1. m-HfO₂(-111) fluorinated to 18.3 F atoms/nm², recoil ejection of HfF from the surface, outward normal kick, whole HfF moiety, anchored by 3 Hf-O and 4 Hf-F bonds, Hf 1.78 Å below the highest atom, 1.31 nm² cell, 0 K: r2SCAN molecular dynamics (remark: not checked against measurements; it probably comes clear as an ion, and the cost of making it neutral is counted) outward kinetic energy left to the HfF3 once it has escaped (estimated after a recoil of 13.84 eV) 0.41 eV